DFT results

We ran HSE12s on a (100)-oriented Hf2RuAu6 surface (C2/m, No. 12) (12.0 Å film) (remark: doubtful: it includes the strain energy of another functional's geometry) and found that its E_surf is 1.31 J/m2.